[r2SCAN] SnCuHf (P6₃mc): a-axis plasma energy = 2.3 eV, ħω_p,c = 4.6 eV
[PBEsol+SOC] orthorhombic copper(II) telluride: unscreened plasma energy ħω_pl = 5.2 eV, rms Fermi velocity = 0.81 ×10⁶ m/s, Allen–Dynes logarithmically averaged phonon energy = 6.1 meV, Allen–Dynes root-mean-square phonon frequency ω2 = 8.9 meV, product λ⟨ω²⟩ of electron-phonon coupling strength and mean-square phonon energy = 44 meV², λ-weighted median phonon energy = 6.8 meV
[PBEsol+SOC] SnPd₅Si (P4/mmm): unscreened plasma energy ħω_pl = 3.3 eV, rms Fermi velocity = 0.67 ×10⁶ m/s, density of states at the Fermi level for both spins = 0.14 per eV per atom, EPC constant λ = 0.12, transport electron-phonon coupling constant = 0.12, λtr-weighted median phonon energy = 12 meV
[r2SCAN] Ga₆ZnBa (P4/mmm): a-axis plasma energy = 6.0 eV, ħω_p,c = 3.6 eV
[r2SCAN] ScTi2N3 (Immm): unscreened plasma energy ħω_pl = 6.1 eV, rms Fermi velocity = 0.65 ×10⁶ m/s, Allen–Dynes logarithmically averaged phonon energy = 36 meV, Allen–Dynes root-mean-square phonon frequency ω2 = 44 meV, product λ⟨ω²⟩ of electron-phonon coupling strength and mean-square phonon energy = 1100 meV², λ-weighted median phonon energy = 33 meV
[r2SCAN] Al₇Cu₁₆Er₆ (Fm-3m): unscreened plasma energy ħω_pl = 2.3 eV, rms Fermi velocity = 0.29 ×10⁶ m/s, density of states at the Fermi level for both spins = 0.39 per eV per atom, EPC constant λ = 0.29, transport electron-phonon coupling constant = 0.29, λtr-weighted median phonon energy = 14 meV
[r2SCAN] Ag₄PdMg₅ (P4/mmm): unscreened plasma energy ħω_pl = 8.0 eV, rms Fermi velocity = 1.20 ×10⁶ m/s, density of states at the Fermi level for both spins = 0.29 per eV per atom, EPC constant λ = 0.24, transport electron-phonon coupling constant = 0.26, λtr-weighted median phonon energy = 9.9 meV
[r2SCAN] Ca2VIr3 (P63/mmc): a-axis plasma energy = 3.4 eV, ħω_p,c = 4.5 eV
[PBEsol+SOC] L12 Rh₃Ta: unscreened plasma energy ħω_pl = 5.5 eV, rms Fermi velocity = 0.58 ×10⁶ m/s, density of states at the Fermi level for both spins = 0.49 per eV per atom, EPC constant λ = 0.23, transport electron-phonon coupling constant = 0.23, λtr-weighted median phonon energy = 22 meV
[PBEsol+SOC] SnSrP (P4/nmm): a-axis plasma energy = 4.8 eV, ħω_p,c = 2.1 eV
[r2SCAN] Al₂YGe₂ (P-3m1): unscreened plasma energy ħω_pl = 4.8 eV, rms Fermi velocity = 0.79 ×10⁶ m/s, Allen–Dynes logarithmically averaged phonon energy = 16 meV, Allen–Dynes root-mean-square phonon frequency ω2 = 21 meV, product λ⟨ω²⟩ of electron-phonon coupling strength and mean-square phonon energy = 150 meV², λ-weighted median phonon energy = 16 meV
[PBEsol+SOC] In₃Te₄ (R-3m): a-axis plasma energy = 3.6 eV, ħω_p,c = 2.3 eV